Calculated properties

Compound  Symmetry  Case  Functional  Remark  Initial-state Ti 2p core-level binding-energy shift relative to the perfect crystal, averaged over 4 atoms 3.1 Å from the defect center [eV]  Initial-state Ti 2p core-level binding-energy shift relative to the perfect crystal, averaged over 4 atoms 3.8 Å from the defect center [eV]
anatase TiO2  I41/amd  Y on Ti's site, charge -1  DFT-r2SCAN  such values missed their lab check, which had only other elements  -0.24  -0.21